Calculations on a free-standing Hf0.5Zr0.5O2 slab (parent phase: monoclinic P21/c, orientation: (111), cation layers: 6) (Hf and Zr in alternate planes, bare, doped with 2 N for O and 1 O vacancy per 49 Å² cell, dopants in the outermost cation layer) with r2SCAN on r2SCAN+rVV10 geometries (remark: not checked against measurements) yield a solution energy (taking up NH3 and giving off H2O) of 2.690 eV per N and a change on doping in the vacuum-level step (face near the dopants minus far face) of -0.78 eV.